Within HSE06@PBE, SiGe2N4 (P21/m) is found to have a calculated band gap of 4.4 eV. Within DFT-LDA, a 2D form of Ge4P2BrCl (uniaxially strained in-plane by +3%, normal to a shortest lattice vector) is found to have a calculated band gap of 1.2 eV.